First-principles data

[HSE] substitutional carbon (C_O) near the interface in an amorphous Al2O3-on-InGa3Zn2O8 stack, both layers amorphous, 1.8 Å into the amorphous InGa3Zn2O8 from interface 1 (remark: one site in one model; shallow levels aren't counted; includes a wider rearrangement of the stack; its depth differs with its charge): stable charge across the gap of amorphous InGa3Zn2O8 = 6 e
[rev-vdW-DF2] CH2CHCH2 on the Ni-terminated (100) surface of δ-Ni2Si (axes b < a < c) bearing 1.9 Cl atoms per nm², 1.05 nm² cell: net Bader charge on the adsorbate = -0.13 e, work function change on adsorption = -0.54 eV, highest harmonic wavenumber of the adsorbate = 3124 cm-1
[transition-state theory on r²SCAN+rVV10] clean GaAs(001) with the β2(2×4) reconstruction, reaction Zn(C2H5)2(g) → ZnC2H5* + C2H5* (dissociative adsorption) at the two atoms of one dimer (bare As and bare As), the dimer is a top one, 2.55 nm² cell (remark: this method missed its lab check on barriers): log10 of the rate constant of crossing the barrier in s⁻¹ (from the adsorbed state, 400 °C) = 3.5, log10 of the rate constant of crossing the barrier in s⁻¹ (from the adsorbed state, 550 °C) = 5.3, log10 of the rate constant of crossing the barrier in s⁻¹ (from the adsorbed state, 700 °C) = 6.5
[r²SCAN molecular dynamics] hafnium(IV) oxide (HfO2), oxygen recoil atom, monoclinic baddeleyite structure, axes a < b < c, β = 99°, bonded to 3 Hf, 192-atom cell at 0 K, kicked along [1 -0.98 0.34], 17° from pointing at a bonded neighbour, on a line that passes 0.6 Å from the Hf atom 2.0 Å ahead: greatest kinetic energy of any other atom (after a recoil of 35.7 eV) = 6.3 eV
[RPBE//r²SCAN+rVV10] Br-covered ZrN(100) at a coverage of 1.2 Br atoms/nm², starting from the clean surface, removal of one surface atom as ZrBr(g), 0.84 nm² cell (remark: not checked against measurements; an upper bound): removal energy (at the easiest site found, with any ligands taken from the surface) = 7.71 eV
[r²SCAN] non-crystalline Ga-Sn oxide with Ga and Sn in a 1:1 molar ratio (remark: a learned potential made the glass; not checked against measurements): mean electron effective mass = 0.254 m_e, electronic dielectric constant = 3.95
[r²SCAN+rVV10] H-terminated 2×1 surface of 3C-SiC(001), reaction H(g) + H* → H2(g) (abstraction by a radical) at a surface Si atom, 1.52 nm² cell (remark: not checked against measurements): reaction energy (from the separated reactants to the separated products) = -0.94 eV, reaction energy (from the separated reactants to the adsorbed products, before desorption) = -0.97 eV, desorption energy of the gaseous product = 0.03 eV
[rev-vdW-DF2] bare Ru(0001), band of the C-H stretch of CH3 bonded to Al and Ru (one mode per cell) at the reacting site after the step AlMe3 → AlMe2* + Me*, 1.0 nm² cell (remark: the product may have lower forms): mean length of the stretching bonds = 1.109 Å
[DD-PBE0 on HSE06 geometries] monoclinic zirconium(IV) oxide, complex formed by a F atom occupying an O lattice site and an interstitial F atom (F_O–F_i), charge -1, spin 1/2, on the O site with 3 Zr at a mean 2.09 Å, about C1 symmetry, nucleus: Zr with 7 O at 2.07 to 2.32 Å, 3.37 Å from the atom with the most spin: net spin on the atom (in its Voronoi cell) = 0.079 electrons
[r²SCAN+rVV10] Si0.5Ge0.5(100), with OH on each dimer's Si and H on its Ge, on alternate sides of the row, band of the Si-O stretch of OH bonded to Si (mixed with the bend of OH bonded to Si; motion of the slab's own bonds; the lower in wavenumber of 2 such; 3 modes per cell) at the reacting site before the step O-H* + SiMe3(NMe2) → O-SiMe3* + HNMe2, 1.2 nm² cell (remark: one random arrangement of the alloy): harmonic wavenumber of the band's lowest mode = 792 cm-1, harmonic wavenumber of the band's highest mode = 813 cm-1, harmonic wavenumber (as seen by a field normal to the surface) = 812 cm-1, harmonic wavenumber (as seen by a field parallel to the surface) = 802 cm-1
[PBEsol ΔSCF on r²SCAN+rVV10 geometries] amorphous SiO2 surface at a coverage of 4.1 OH per nm², surface O atom (bonded to H and Si, and to Al of the adsorbate; donating an H bond to O; 0.9 Å below the adsorbate-free surface's top heavy atom) beside the adsorbed product of the step O-H* + AlMe2(OiPr) → O-AlMe(OiPr)* + CH4, coverage 0.69 per nm² (remark: its lab check passed, but had no case like this; one small patch, and a learned potential made the glass; the surface is metastable, as it has a lower form; the product may have lower forms): core-level O 1s binding energy (from the vacuum level of the adsorbate-free surface, calibrated to one measured line) = 539.64 eV, core-level O 1s binding-energy shift (relative to the substrate's own line) = 1.48 eV
[r²SCAN] amorphous ternary oxide containing gallium and zinc in a mole ratio of 1 to 2, Zn atom (bonded to 4 O; 2.46 Å from the defect) at interstitial H (charge -1; as a hydroxyl; nearest metals Zn at 2.5 Å, Ga at 2.5 Å, Zn at 2.6 Å, Ga at 2.7 Å and Zn at 2.8 Å) (remark: not checked against measurements; a learned potential made the glass; it may ionize in a larger cell; metals trap two of the electrons, and in HSE06 such forms are almost never as stable as charge +1; without the cell's charged background, about 0.2 eV higher per unit of positive charge; with the core hole its sign may differ): initial-state Zn 1s binding-energy shift (relative to its element's mean in the defect-free film) = 0.01 eV, initial-state Zn 1s binding-energy shift (relative to the same atom without the defect) = 0.33 eV